With r²SCAN+rVV10//rev-vdW-DF2, we obtain for the reaction NH3* + Br* → NH2* + HBr* on Mo(321) (remark: the same calculation in rev-vdW-DF2 missed its lab check; only an estimate, as no saddle converged) an activation energy relative to the separately adsorbed reactants of 1.69 eV.
Calculations on the reaction RuCl(CO)3* + AlH3Cl* → RuHCl(CO)3* + AlH2Cl* on Ru(0001) with optB88-vdW//rev-vdW-DF2 (remark: the same calculation in rev-vdW-DF2 missed its lab check; only an estimate, as no saddle converged) yield an activation energy relative to the separately adsorbed reactants of 1.09 eV.
With optB88-vdW//rev-vdW-DF2, we obtain for the reaction Rh(acac)(CO)2* + O* → Rh(acac)(CO)* + CO2* on Rh(111) precovered with 7.6 O per nm² (1.57 nm² cell, acac: acetylacetonate) (remark: the same calculation in rev-vdW-DF2 missed its lab check on clean surfaces' barriers; the layer rearranges into a higher form than its reference, and a lower one may exist; the search may have missed a lower arrangement of the layer; the barrier may be too low, as DFT didn't follow the whole path; DFT didn't follow the whole path) an activation energy relative to the separately adsorbed reactants of 0.92 eV.